Simulation summary

| Crystal | Symmetry | Theory | Excess of the smallest direct bandgap over the fundamental bandgap at the DD-r2SCANH level [eV] |
|---|---|---|---|
| SrLuCuS3 | Cmcm | DD-r2SCANH with spin-orbit coupling | 0.24 |
| SbF3 | R-3 | DD-r2SCANH with spin-orbit coupling | 0.43 |
| Rb2LiYF6 | Fm-3m | DD-r2SCANH with spin-orbit coupling | 0.00 |
| CsAuO2 | I41/amd | DD-r2SCANH with spin-orbit coupling | 0.01 |
| Ni2In-type barium fluoride | - | DD-r2SCANH with spin-orbit coupling | 0.20 |
| BaSrPtH6 | Pcca | DD-r2SCANH with spin-orbit coupling | 0.00 |
| Tl2TiCl6 | Fm-3m | DD-r2SCANH with spin-orbit coupling | 0.25 |
| cubic barium sulfate | - | DD-r2SCANH with spin-orbit coupling | 0.00 |
| Na2CoH5 | P4/mmm | DD-r2SCANH | 0.09 |
| Sr2(SeO3)(SeO4) | P-1 | DD-r2SCANH with spin-orbit coupling | 0.20 |
| Mg4CdS5 | I4/mmm | DD-r2SCANH with spin-orbit coupling | 0.92 |
| LuSF | P4/nmm | DD-r2SCANH with spin-orbit coupling | 0.00 |
| Sr5SnBr6 | C2/m | DD-r2SCANH with spin-orbit coupling | 0.00 |
| Cs2PoF6 | Fm-3m | DD-r2SCANH with spin-orbit coupling | 0.26 |
| Ti2GeO6 | P42/mnm | DD-r2SCANH with spin-orbit coupling | 0.00 |
| rock-salt LiBr | Fm-3m | DD-r2SCANH with spin-orbit coupling | 0.00 |
| scheelite-type KTcO4 | I41/a | DD-r2SCANH with spin-orbit coupling | 0.00 |
| rutile tin dioxide | P42/mnm | DD-r2SCANH with spin-orbit coupling | 0.00 |
| Na(ClO4)He4 | F-43m | DD-r2SCANH | 0.00 |
| KInSe2 | I-42d | DD-r2SCANH with spin-orbit coupling | 0.00 |
| SnBrCl | Pnma | DD-r2SCANH with spin-orbit coupling | 0.00 |
| SrCaCu4S4 | P2/m | DD-r2SCANH with spin-orbit coupling | 0.00 |
| Li2ZnSiS4 | Pc | DD-r2SCANH with spin-orbit coupling | 0.00 |
| SrCdSbH | P4/nmm | DD-r2SCANH with spin-orbit coupling | 0.00 |
| Y4CO2Se2 | R-3m | DD-r2SCANH with spin-orbit coupling | 0.35 |
| Pb2Y2O7 | Fd-3m | DD-r2SCANH with spin-orbit coupling | 0.00 |
| Tl4BaSBr4 | I4/m | DD-r2SCANH with spin-orbit coupling | 0.00 |
| Rb2Cu2TiS4 | P42/mcm | DD-r2SCANH with spin-orbit coupling | 0.37 |
| scheelite YLF | - | DD-r2SCANH with spin-orbit coupling | 0.00 |
| Mg3CdS4 | P-43m | DD-r2SCANH with spin-orbit coupling | 0.00 |
| Ba2ScSbO6 | Fm-3m | DD-r2SCANH with spin-orbit coupling | 0.06 |
| LiLaS2 | R-3m | DD-r2SCANH with spin-orbit coupling | 0.66 |